{"compound": "ScGe2SbTe5", "space_group": "P3m1, No. 156", "system": "substitutional Ga impurity at the Ge site (site 2 of 2), 1/8 substitution", "method": "rVV10", "substitution energy [eV]": -0.1}
{"compound": "tin(IV) nitride", "space_group": "P31c, No. 159", "system": "substitutional Ge impurity at the Sn site (site 1 of 2), 1/12 substitution", "method": "r²SCAN", "remark": "doubtful: it includes the strain energy of another functional's geometry", "substitution energy [eV]": -0.6}
{"compound": "TaWMoN3", "space_group": "P3m1, No. 156", "system": "substitutional P impurity at the N site (next to 3 Mo and 3 Ta), 1/12 substitution", "method": "GGA-PBE", "substitution energy [eV]": 1.4}
{"compound": "SnSiO4", "space_group": "P-421m, No. 113", "system": "substitutional Ge impurity at the Sn site, 1/4 substitution", "method": "MACE-MPA-0 (machine-learned potential)", "substitution energy [eV]": -0.1}
{"compound": "TaNbN2", "space_group": "P-6", "system": "C substituting for N, 1 in 18", "method": "r²SCAN", "substitution energy [eV]": 1.5}
{"compound": "Ti2NbAl9", "space_group": "C2/m, No. 12", "system": "substitutional Ga impurity at the Al site (site 1 of 4), 1/18 substitution", "method": "PET-OMat-S (machine-learned potential)", "substitution energy [eV]": 0.0}
{"compound": "InGaN2", "space_group": "P3m1, No. 156", "system": "substitutional P impurity at the N site (site 3 of 6), 1/18 substitution", "method": "PET-OMat-S (machine-learned potential)", "substitution energy [eV]": 0.7}
{"compound": "Sn3Ge3N8", "space_group": "Imm2, No. 44", "system": "substitutional Ga impurity at the Ge site (4-fold site), 1/6 substitution", "method": "r²SCAN", "remark": "doubtful: it includes the strain energy of another functional's geometry", "substitution energy [eV]": 0.3}
{"compound": "Si5C2Ge3", "space_group": "Cm, No. 8", "system": "substitutional P impurity at the C site (site 1 of 2), 1/6 substitution", "method": "GGA-PBEsol", "substitution energy [eV]": -1.7}
{"compound": "Mg2Zn4S3Se3", "space_group": "P3m1, No. 156", "system": "substitutional Ga impurity at the Zn site (site 2 of 4), 1/12 substitution", "method": "r²SCAN", "substitution energy [eV]": 1.5}
{"compound": "cesium hexaiodostannate(IV)", "space_group": "Fm-3m, No. 225", "system": "substitutional In impurity at the Sn site, 1/4 substitution", "method": "GGA-PBEsol", "substitution energy [eV]": 0.3}
{"compound": "Hg3S2Te", "space_group": "P3m1, No. 156", "system": "substitutional Zn impurity at the Hg site (next to 3 S and 1 Te), 1/12 substitution", "method": "GGA-PBEsol", "remark": "doubtful: it includes the strain energy of another functional's geometry", "substitution energy [eV]": -0.5}
{"compound": "TaMoSe4", "space_group": "P-6m2, No. 187", "system": "substitutional Bi impurity at the Se site (next to 3 Mo), 1/16 substitution", "method": "LDA", "remark": "doubtful: it includes the strain energy of another functional's geometry", "substitution energy [eV]": 2.1}
{"compound": "InGaAl2Sb4", "space_group": "Pm, No. 6", "system": "substitutional Hg impurity at the Al site (site 1 of 2), 1/8 substitution", "method": "TPSS", "remark": "doubtful: it includes the strain energy of another functional's geometry", "substitution energy [eV]": 0.8}
{"compound": "GaAl3O6", "space_group": "R-3, No. 148", "system": "substitutional Ge impurity at the Ga site, 1/4 substitution", "method": "GGA-PBE", "substitution energy [eV]": 2.7}
{"compound": "ZrTiSe4", "system": "Sb substituting for Se (next to 2 Ti and 1 Zr) in a sheet, 1 in 24", "method": "LDA", "remark": "doubtful: it includes the strain energy of another functional's geometry", "substitution energy [eV]": 2.2}
{"compound": "TlAlF4", "space_group": "I4/mcm", "system": "Zn substituting for Al, 1 in 4", "method": "RPBE", "substitution energy [eV]": 6.6}
{"compound": "BP", "space_group": "R3m", "system": "C substituting for P, 1 in 25", "method": "r2SCAN+rVV10", "remark": "doubtful", "substitution energy [eV]": 1.2}
{"compound": "GaAl4P5", "space_group": "I-4", "system": "Se substituting for P (next to 4 Al), 1 in 15", "method": "vdW-DF-cx", "remark": "doubtful: it includes the strain energy of another functional's geometry", "substitution energy [eV]": 0.5}
{"compound": "BiSbS2I2", "space_group": "Pmc21, No. 26", "system": "substitutional Pb impurity at the Bi site, 1/4 substitution", "method": "PBE+D3(BJ)", "substitution energy [eV]": 0.6}
{"compound": "Ge3SiO8", "space_group": "C2/m, No. 12", "system": "substitutional Sb impurity at the Si site, 1/4 substitution", "method": "GGA-PBE", "remark": "doubtful: it includes the strain energy of another functional's geometry", "substitution energy [eV]": 6.1}
{"compound": "chalcopyrite AGS", "system": "substitutional Mg impurity at the Ag site, 1/8 substitution", "method": "LDA", "substitution energy [eV]": -1.1}
{"compound": "MnPTe3", "system": "substitutional Si impurity at the P site in a sheet, 1/6 substitution", "method": "MACE-MPA-0 (machine-learned potential)", "substitution energy [eV]": -0.8}
{"compound": "MoSeTe", "space_group": "P63mc, No. 186", "system": "substitutional Sb impurity at the Se site, 1-in-8 doping, with +1% equibiaxial strain parallel to (0001)", "method": "r²SCAN", "remark": "doubtful: it includes the strain energy of another functional's geometry", "substitution energy [eV]": 2.1}
{"compound": "rock-salt tantalum monocarbide", "system": "substitutional O impurity at the C site, 1/16 substitution", "method": "GGA-PBEsol", "remark": "doubtful", "substitution energy [eV]": -2.4}
{"compound": "Mg2GeSiO6", "space_group": "R3, No. 146", "system": "substitutional Al impurity at the Si site, 1/4 substitution", "method": "LDA", "remark": "doubtful: it includes the strain energy of another functional's geometry", "substitution energy [eV]": 2.1}
{"compound": "Zr6AlSn", "space_group": "Pm-3", "system": "Ge substituting for Al, 1 in 4", "method": "TPSS", "remark": "doubtful: it includes the strain energy of another functional's geometry", "substitution energy [eV]": -0.6}
{"compound": "Si4C3Ge", "space_group": "Pm, No. 6", "system": "substitutional B impurity at the Si site (next to 4 C), 1/16 substitution", "method": "GGA-PBE", "remark": "doubtful: it includes the strain energy of another functional's geometry", "substitution energy [eV]": 1.1}
{"compound": "InScN2", "space_group": "P4/mmm, No. 123", "system": "substitutional Ti impurity at the Sc site, 1/8 substitution", "method": "GGA-PBEsol", "substitution energy [eV]": 1.2}
{"compound": "Nb2Cd3P4", "space_group": "P-43m, No. 215", "system": "substitutional Ag impurity at the Cd site, 1/12 substitution", "method": "PET-MAD-S 1.6 (machine-learned potential)", "substitution energy [eV]": 0.1}
{"compound": "Al6P4AsSb", "space_group": "Cm, No. 8", "system": "substitutional S impurity at the P site (site 2 of 4), 1/12 substitution", "method": "PET-OMat-S+D3(BJ) (machine-learned potential)", "substitution energy [eV]": -0.5}
{"compound": "TaNbC", "space_group": "P2/m, No. 10", "system": "substitutional Hf impurity at the Ta site (site 1 of 2), 1/8 substitution", "method": "GGA-PBE", "substitution energy [eV]": 0.0}